r2SCAN meta-GGA run on orthorhombic praseodymium gallate, at a temperature of 600 K finished: median mean free path Λ of thermal energy carriers = 17 nm, median vg of heat-carrying phonons = 3.0 km/s, median phonon lifetime (heat-carrying modes) = 5.4 ps
r2SCAN meta-GGA run on tetragonal GeSi3 in P-4m2, at a temperature of 600 K finished: median mean free path Λ of thermal energy carriers = 440 nm, median vg of heat-carrying phonons = 3.9 km/s, median phonon lifetime (heat-carrying modes) = 88 ps